FeB2O4 (C2221, No. 20)
functional: r2SCAN+U
total magnetic moment per atom: 0.00 μB/atom

VP2O7 (P21/m, No. 11)
functional: DFT-PBE
total magnetic moment per atom: 0.00 μB/atom

RbK5O3 (P4/nmm)
functional: DFT-PBEsol
total magnetic moment per atom: 0.00 μB/atom

NaLuHf2O6 (R3, No. 146)
functional: DFT-r2SCAN
total magnetic moment per atom: 0.00 μB/atom